At the r2SCAN level, InGa3AlN5 (R3m) (-1.6% biaxial strain in the (0001) plane) shows a lowest optical phonon at the zone centre (negative if imaginary) of 67.34 cm⁻¹.
According to r2SCAN, As3Mg2SbZn4 (Cm, No. 8) (remark: doubtful: it includes the strain energy of another functional's geometry) has a formation energy of -0.35 eV/atom.
At the r2SCAN+SOC level, SeTeZn2 (R-3m, No. 166) shows a density of states within about 0.2 eV of the Fermi level of 0.273 states/eV per atom.
According to LDA, FeNiRe (P3m1, No. 156) (remark: not the ground state) has a net magnetic moment of 0.00 μB/atom.
According to PET-OMat-S (machine-learned potential), Be2Bi3Ge2P (C2, No. 5) has a formation energy of 0.16 eV/atom.
According to LDA, AgAlZr (P-6m2, No. 187) (under uniaxial strain of +0.75% in the [0001] direction) has a density of states within about 0.2 eV of the Fermi level of 0.695 states/eV per atom and a mean Fermi velocity of 3.610 10⁵ m/s.
According to r2SCAN, GaGeRb (P6_3/mmc, No. 194) has a computed smallest direct gap of 0.439 eV.
At the PET-OMat-S (machine-learned potential) level, YRhBC (P4/nmm) shows an elastic constant C44 of 41.15 GPa, a Poisson's ratio (Hill average) of 0.332, a longitudinal speed of sound in a polycrystal of 6.086 km/s, a transverse speed of sound in a polycrystal of 3.050 km/s and an elastic Debye temperature of 429.0 K.
At the TASK level, KLiO6Ta2 (Pmm2, No. 25) shows a mean electron effective mass of 0.51 m_e.
According to PBEsol, SeV (P6_3/mmc, No. 194) (under uniaxial strain of +2% in the [0001] direction) (remark: not the ground state) has a net magnetic moment of 1.00 μB/atom.
According to r2SCAN, CSiSn (Cm, No. 8) (remark: without LO-TO splitting) has a highest zone-center phonon frequency of 954 cm-1.
According to PBEsol, CGeSi4 (Cm, No. 8) (remark: without LO-TO splitting) has a highest zone-center phonon frequency of 723 cm-1.
At the r2SCAN level, CuNbNiTa (P4mm, No. 99) shows a density of states within about 0.2 eV of the Fermi level of 0.557 states/eV per atom, a mean Fermi velocity of 3.280 10⁵ m/s, a Drude plasma energy (mean over directions) of 3.781 eV, a Drude plasma energy (in the basal plane) of 4.206 eV, a Drude plasma energy (along c) of 2.741 eV and a resistivity times mean free path, ρλ (mean over directions) of 15.09 10⁻¹⁶ Ω m².
At the r2SCAN+rVV10+SOC level, BaF6Ti (Fm-3m, No. 225) (remark: doubtful) shows a mean electron effective mass of 5.44 m_e.
At the r2SCAN level, PdSi2Ti2 (Immm, No. 71) shows a volume of 14.9 Å³/atom.
At the PBEsol level, Ge4MoSi4Ti2W (C222, No. 21) shows a volume of 14.3 Å³/atom.
At the r2SCAN level, AlInNi2Pt2Ti2 (P-4m2, No. 115) (under uniaxial strain of +1% in the [001] direction) shows a volume of 14.7 Å³/atom.
At the DD-RSH-CAM level, S6SnTiZr (Cm, No. 8) ((001) plane strained biaxially by +1.6%) shows a computed band gap of 1.50 eV.
According to r2SCAN, EuCu2Sn2 (C2/m) has a density of states within about 0.2 eV of the Fermi level of 0.942 states/eV per atom, a spin polarisation near the Fermi level of 59.03 % and a largest spin moment on one atom of 6.836 μB.
According to evGW@r2SCAN, BaLaF5 (C2/c) has a computed band gap of 12.18 eV.
At the r2SCAN level, Cs2Al2N2S (C2/m) (remark: doubtful) shows a hole mass (harmonic mean over directions) of 0.978 m_e.
According to HSE06, CsH4Rb3Se4 (P1, No. 1) (under uniaxial strain of -2% in the [100] direction) has a computed smallest direct gap of 3.643 eV.
According to PBEsol, ILiMn2O6 (R3, No. 146) has a bulk modulus of 86 GPa.
At the SevenNet-l3i5 (machine-learned potential) level, MgHfPtZn (F-43m) (remark: without LO-TO splitting) shows a highest zone-center phonon frequency of 273 cm-1.